At the GW (G0W0@PBE) level, KMgScN$_2$ (#115) shows a calculated band gap of 2.58 eV.
At the revPBE+D3(BJ) level, AlB$_3$N$_3$As (#156) (P = 4 GPa) shows a density of states within about 0.2 eV of the Fermi level of 0.209 states/eV per atom.
At the r2SCAN+rVV10 level, NbCrPb (P-62m) shows a net moment of 0.79 μB/atom.
According to r²SCAN, Li$_2$PbTa$_2$O$_7$ (#139) has a volume of 11.9 Å³/atom.
According to CHGNet 0.3.0 (machine-learned potential), Zr$_2$Fe$_3$Ge (#194) ((0001)-plane biaxial strain: -2.4%) has an energy relative to the unstrained cell of 9.125 meV/atom and a mean in-plane stress, positive in tension of -4.469 GPa.
At the PBE level, WTeCrMoS12 (P4) (remark: doubtful: it includes the strain energy of another functional's geometry) shows an energy of formation of -0.14 eV/atom.
At the PBEsol level, Co$_5$PdGe$_2$Si (#38) (lattice fixed to that of Pt$_5$PdGe$_2$Si) shows a net moment of 0.58 μB/atom.
According to MACE-MPA-0 (machine-learned potential), Ba$_7$CaZr$_8$O$_{24}$ (#221) has an energy of formation of -3.36 eV/atom.